Simulation summary

At the r²SCAN ΔSCF on r²SCAN+rVV10 geometries level, a Cl atom (in Cl4W; bonded to W, and to 2 Co of the surface; Cl-W 2.40 Å, Cl-surface Co 2.53 to 2.61 Å) of reacted WCl6 (split into Cl4W (on Co) and 2 × Cl (on Co)) on pristine cobalt (0001) substrate (adsorbed at a surface density of 1.19 × 10¹⁴ per cm²) (remark: not checked against measurements; other products may be lower) shows a Cl 2p3/2 BE shift (after adding the work function of the surface without adsorbates, reference: Cl attached to W in WCl₆ vapor) of -2.02 eV, a Cl 2p3/2 BE shift, initial-state part (adsorbate-free surface WF added, reference: Cl bonded to W in gas-phase WCl₆) of 0.27 eV and an electronic relaxation part of the work-function-corrected chlorine 2p3/2 XPS shift vs. Cl attached to W in WCl₆ vapour (Φ of the adsorbate-free surface added) of -2.29 eV.

According to rev-vdW-DF2, Ni in place of one N atom 2.4 Å below the N-terminated ε-TaN(10-11) surface (remark: this method missed its lab check on pure metals) has a substitution energy (Ni taken from ferromagnetic solid Ni, N returned to gaseous NH3 minus 3/2 H2) of 4.79 eV and an energy change on moving the impurity to this site from an equivalent site 4.8 Å below the surface of -0.81 eV.

At the RPBE on r²SCAN geometries level, an V atom inserted into amorphous Hf₄₁Si₁₁N₄₈ (starting positions at the largest voids, after relaxation, mean over sites) (remark: not checked against measurements; a learned potential made the glass) shows a formation energy in the V-rich limit (bulk V reference) of 0.64 eV.

According to RPBE//rev-vdW-DF2, SiF₂CH₃* → CH₃* + SiF₂* on Pt(111) (remark: not checked against measurements) has a ΔE_rxn (species adsorbed separately) of -0.24 eV.

At the HISS + transition-state theory with a kT/h prefactor level, an O vacancy near the interface of SiO2 on the polar faces of Al0.25Ga0.75N (5.9 Å into the amorphous SiO2 from interface 1, the metal face, (0001), of Al0.25Ga0.75N against SiO2, total charge +1, reaction: among the atoms of Si-H-Si, a step that breaks O-Si and Si-H and forms Ga-O and O-H) (remark: one path at one site in one model; a more direct path may be much lower; may include a change elsewhere in the stack; more than one step, with one saddle converged; not checked against measurements) shows a log10(k_forward [s⁻¹]), ZPE included, at 125 °C of -34.6, a log10(k_forward [s⁻¹]), ZPE included, at 400 °C of -15.0, a log10(k_rev/s⁻¹) with zero-point energy correction at 125 °C of 7.5 and a log10(k_rev/s⁻¹) with zero-point energy correction at 400 °C of 9.9.

According to r²SCAN with HSE06 band edges, K on Hf's site in HfZrO4 (P-1) (an ordered alloy) (remark: a charge may not be stable; a further charge may be stable) has a highest stable charge state of 1 e.

According to rev-vdW-DF2, the band of the Mo-C stretch of C bonded to Mo and O (one mode per cell) at the reacting site after the step Mo(CO)6 → Mo(CO)5* + CO* on bare Cu(111) (0.9 nm² cell) (remark: the product may have lower forms) has an average length of the stretching bonds of 2.045 Å.

According to RPBE ΔSCF on r²SCAN+rVV10 geometries, a surface Ti atom (bonded to 5 N, and to F of the adsorbate; 0.1 Å below the adsorbate-free surface's top heavy atom) beside intact adsorbed CH3F on bare TiN(100) (coverage 0.86 per nm²) (remark: its lab check passed, but had no case like this; its calibration, in a metal, may not carry over) has a Ti 2p3/2 binding energy (referenced to the Fermi level, calibrated to one measured line) of 454.86 eV.

According to HSE06 on r²SCAN geometries, an O atom (bonded to 3 In; 2.75 Å from the defect) at an O vacancy (charge 0; the missing O was bonded to 3 In; nearest metals In at 1.6 Å, In at 2.2 Å, In at 2.6 Å, In at 2.8 Å and Ga at 3.0 Å) in indium gallium oxide (amorphous, 3 In per 1 Ga) (remark: such values missed their lab check; a learned potential made the glass) has a ¹⁷O C_Q of 5.61 MHz.

At the r2SCAN level, a Ga atom (bonded to 4 O; 3.56 Å from the defect) at interstitial H (charge -1; as H on metal; nearest metals Zn at 1.6 Å, Zn at 1.8 Å, Zn at 2.7 Å, Zn at 3.0 Å and Ga at 3.1 Å) in non-crystalline In–Ga–Zn oxide with [In]:[Ga]:[Zn] = 1:1:4 (remark: not checked against measurements; a learned potential made the glass; usually not the lowest form at this charge; without the cell's charged background, about 0.2 eV higher per unit of positive charge; with the core hole its sign may differ) shows an initial-state chemical shift of the Ga 1s binding energy from its mean in the defect-free film of -0.03 eV and a Ga 1s BE shift (initial state only, same atom, defective minus pristine) of -0.01 eV.

According to rev-vdW-DF2, the band of the antisymmetric N-H stretch of weakly hydrogen-bonded NH2 bonded to Hf and Si (the higher in wavenumber of 2 such; one mode per cell) at the reacting site before the step N-HfCl(NH2)2* + NH3 → N-Hf(NH2)3* + HCl (earlier: HfCl4 binds at N-H and loses Cl as HCl, then NH3 replaces the grafted group's Cl with NH2, releasing HCl (twice)) on β-Si3N4(0001) with 6.0 NH2 and 6.0 NH per nm² (1.5 nm² cell) (remark: not checked against measurements) has an infrared band strength per cell for out-of-plane polarisation of 6.0 km/mol.

According to r2SCAN, Sn-doped AlAs (F-43m, 6.25% of Al sites substituted, 1.4×10²¹ cm⁻³) (periodically doped with neutral impurities, r2SCAN cell parameters from before doping, excluding SOC) (remark: not checked against measurements; one dopant per cell can't show mixed charge states) has a no. of mobile electrons per dopant atom of 1.

At the PBEsol on HSE06 geometries level, Ti at an interstitial site in diamond-cubic germanium (at the measured lattice, charge +1, spin 3/2, about Td symmetry, nucleus: Ge with 4 Ge at 2.45 Å, 6.33 Å from the atom with the most spin, mean of 24 alike) (remark: the isotropic part lacks core polarization) shows a ⁷³Ge Fermi contact hyperfine interaction of -1.37 MHz and a ⁷³Ge anisotropic hf coupling A_aniso (A∥ = A_iso + 2A_aniso) of -0.06 MHz.

At the PBEsol ΔSCF on r²SCAN+rVV10 geometries level, a surface Ga atom (bonded to 4 O; 0.7 Å below the adsorbate-free surface's top heavy atom) beside intact adsorbed MoF6 on bare (010) face of beta-Ga₂O₃ (adsorbed at a surface density of 0.73 × 10¹⁴ per cm²) (remark: its lab check passed, but had no case like this; the surface is metastable, as it has a lower form; partly dissociated, with a bond stretched by over 18%; at best metastable, as a reacted form is lower; a bond of the surface opens) shows a ΔBE(Ga 2p3/2) vs. the substrate peak of 0.50 eV.

According to r²SCAN+rVV10 on rev-vdW-DF2 geometries, an ordered monolayer of the carboxylic acid C19H38O2 (R-COOH → RCOO* + ½ H2, R = octadecyl) on pristine (0001) facet of Ru (remark: this kind of calculation missed its lab check) has a packing density with the lowest energy per molecule among 3.97, 4.54 and 5.29 of 4.54 molecules/nm².

At the r²SCAN on HSE06 geometries level, S on C's site next to interstitial N in 4H-SiC (P63mc) (4H polytype, charge 0, spin 1/2, on the hexagonal site of C, about C1 symmetry, nucleus: C with 4 Si at 1.86 to 1.90 Å, 1.86 Å from the atom with the most spin) (remark: this charge is never the stable one; rough, as it's sensitive to the k-mesh; in a test radical the isotropic part was over 25% off the all-electron value) shows an isotropic HFCC for ¹³C of 30.9 MHz and a b(¹³C) (where A∥ = a + 2b) of 2.10 MHz.

According to optB88-vdW//rev-vdW-DF2, CH₃F adsorbed on Al/Cu-terminated θ-CuAl₂(101) (remark: the same calculation in rev-vdW-DF2 missed its lab check) has an adsorbate binding energy (negative = attractive) of -0.26 eV and a formation energy referenced to gas-phase CH₄, HF and H₂ of 0.82 eV.

At the HSE06 level, a Ni substitutional on Al in sapphire (alumina) (spin-polarized, total moment 0 μB at charge state +1 and 1 μB at charge state 0) (remark: such energies were too low in their lab check) shows a vertical emission energy for radiative capture of an electron by the defect in charge state +1 of 5.41 eV, a vertical electron photoionization energy of the defect in charge state 0 of 7.76 eV, a vertical emission energy for radiative capture of a hole by the defect in charge state 0 of 0.35 eV and a vertical photoionization energy for hole emission from charge state +1 of 2.70 eV.

At the transition-state theory on r²SCAN+rVV10 with PBEsol's prefactor level, a single Nb adatom on the Pd(111) surface (remark: this method missed its lab check on barriers; the slab's magnetism may be an artefact) shows a surface-diffusion hop rate per path, lowest-barrier direction, 25 °C of 1.4e+11 s⁻¹.

At the HSE06 level, the In–vacancy complex (In_Hf–V_O) in m-hafnium oxide (most stable configuration of each charge state) (remark: not checked against measurements) shows an ε(+1/-1) − E_VBM at ΔV/V = -1.5% (hydrostatic) of 3.531 eV, an ε(+1/-1) − E_VBM at ΔV/V = +1.5% (hydrostatic) of 3.543 eV, a (+1/-1) charge transition level above the VBM at -2% biaxial strain in the (001) plane of 3.587 eV, a (+1/-1) charge transition level above the VBM at +2% biaxial strain in the (001) plane of 3.531 eV, a defect level E(+1/-1) − Ev, uniaxially stressed along [100] to -1% strain of 3.545 eV and a defect level E(+1/-1) − Ev, uniaxially stressed along [100] to +1% strain of 3.521 eV.

According to HSE06 on r²SCAN geometries, an In atom (bonded to 5 O; to 6 O without the defect; 2.12 Å from the defect) at an O vacancy (charge +2; the missing O was bonded to 4 In; nearest metals In at 2.1 Å, In at 2.2 Å, In at 2.2 Å, In at 2.2 Å and Ga at 3.4 Å) in indium gallium oxide (amorphous, 1 In per 1 Ga) (remark: such values missed their lab check, which had only other elements; a learned potential made the glass) has a QCC C_Q for In-115 of -264 MHz.

At the HSE06 on r²SCAN+rVV10 geometries level, the 8-formula-unit SrTiO₃ perovskite supercell with 4 Ca substituted for Sr ((111) thin film clamped to the SrRuO₃ substrate lattice, modeled by one SQS in space group P1) (remark: not checked against measurements) shows a calculated energy band gap of 3.59 eV.

At the r2SCAN level, Pd at an interstitial site in bromellite (beryllium oxide) shows a shortest Pd–O bond length, q = +4 of 1.93 Å, a shortest Pd–O bond length, q = +3 of 1.95 Å, a shortest Pd–O bond length, q = +2 of 1.86 Å, a shortest Pd–O bond length, q = +1 of 1.93 Å, a shortest Pd–O bond length, q = 0 of 1.88 Å and a shortest Pd–Be bond length, q = -2 of 2.00 Å.

According to RPBE, C diffusion along the Σ11 (113)[1-10] symmetric tilt grain boundary in fcc Ir (remark: the same calculation in r2SCAN missed its lab check) has an interstitial C migration energy along [11̄0] of 0.95 eV and an interstitial C migration energy along [332̄] of 1.07 eV.